First-principles data

r2SCAN+rVV10 run on β-Si3N4(10-10) with 4.5 NH2 and 4.5 NH per nm², band of the rock of CH3 bonded to Si (the highest in wavenumber of 3 such; 3 modes per cell) at the reacting site after the step N-H* + SiMe3(NMe2) → N-SiMe3* + HNMe2, 1.3 nm² cell (remark: the product may have lower forms) finished: share of the named motion in the band = 72 %
r2SCAN+rVV10 run on pristine Rh(111) slab, band of the rock of CH3 bonded to two Rh (the higher in wavenumber of 2 such; one mode per cell) at the reacting site after the step AlMe3 → AlMe2* + Me*, supercell cross-section 1.0 nm² (remark: the product may have lower forms) finished: share of the named motion in the band = 80 %
r2SCAN+rVV10 run on amorphous SiO2 with 4.1 OH/nm², band of the antisymmetric N-C stretch of CH3 bonded to N (mixed with the rock of CH3 bonded to N; one mode per cell) at the reacting site after the step O-H* + SiMe3(NMe2) → O-SiMe2(NMe2)* + CH4, supercell cross-section 1.5 nm² (remark: one small patch, and a learned potential made the glass; noisy force constants; the product may have lower forms) finished: share of the named motion in the band = 51 %
r2SCAN+rVV10 run on pristine W(110) slab, band of the bend of CH bonded to two C and three W (mixed with the skeletal bend at CH bonded to two C and three W; bend of CH bonded to two C and two W; the 3rd highest in wavenumber of 3 such; one mode per cell) at the reacting site after the step RuCp2 → Ru(C5H5)* + C5H5*, supercell cross-section 1.1 nm² (remark: the product may have lower forms) finished: share of the named motion in the band = 31 %
r2SCAN+rVV10 run on amorphous InGaZnO4 with 6.9 OH per nm², band of the rock of SiH2 bonded to two O (mixed with the skeletal bend at SiH2 bonded to two O; one mode per cell) at the reacting site after the step O-H* + O-SiH3* → (O)2SiH2* + H2 (earlier: SiH3(NiPr2) binds at O-H and loses NiPr2 as HNiPr2), 1.2 nm² cell (remark: one small patch, and a learned potential made the glass; the product may have lower forms) finished: share of the named motion in the band = 47 %
r2SCAN+rVV10 run on hydroxylated monoclinic HfO2(-111), with 2.3 terminal OH and 2.3 bridging OH per nm², band of the skeletal bend at C bonded to C and three F (mixed with the antisymmetric C-F stretch of CF bonded to C and two F; skeletal bend at C bonded to C and two O; the 2nd highest in wavenumber of 4 such; one mode per cell) at the reacting site after the step OH* + CF3COOH → O2CCF3* + H2O, 1.3 nm² cell (remark: the product may have lower forms) finished: share of the named motion in the band = 41 %
r2SCAN+rVV10 run on uncovered Cu2O(111), band of the Hf-Cl stretch of Cl bonded to Hf (mixed with the Cu-O stretch of O bonded to three Cu and Hf; one mode per cell) at the reacting site after the step HfCl4 → HfCl3* + Cl*, supercell cross-section 1.2 nm² (remark: another termination may be more stable; the product may have lower forms; less sure, as it couples to atoms that were held) finished: share of the named motion in the band = 73 %
r2SCAN+rVV10 run on OH-terminated α-Al2O3(0001) with 15.3 bridging OH nm⁻², band of the rock of CH2 bonded to C and Ru (mixed with the bend of OH bonded to two Al; twist of CH2 bonded to C and Ru; the 3rd highest in wavenumber of 3 such; one mode per cell) at the reacting site after the step Ru(dmbd)(CO)3 → Ru(dmbd)(CO)2* + CO (dmbd = 2,3-dimethylbutadiene), supercell cross-section 1.4 nm² (remark: the product may have lower forms) finished: share of the named motion in the band = 29 %
r2SCAN+rVV10 run on H–Si(100)(2×1) with one Si–H bond per dimer atom, band of the skeletal bend at Mo bonded to three N and Si (mixed with the motion of the slab's own bonds; the lower in wavenumber of 2 such; one mode per cell) at the reacting site after the step Si-H* + Mo(NtBu)2(NMe2)2 → Si-Mo(NtBu)2(NMe2)* + HNMe2, supercell cross-section 1.2 nm² (remark: the product may have lower forms; less sure, as it couples to atoms that were held) finished: share of the named motion in the band = 23 %
r2SCAN+rVV10 run on pristine Ru(0001) slab, band of the bend of CH bonded to two C and Ru (mixed with the C-C stretch of CH bonded to two C and Ru; the 2nd highest in wavenumber of 7 such; 2 modes per cell) at the reacting site after the step C5H5* → C5H4* + H* (earlier: Cp is adsorbed alone), supercell cross-section 1.0 nm² (remark: the product may have lower forms) finished: share of the named motion in the band = 61 %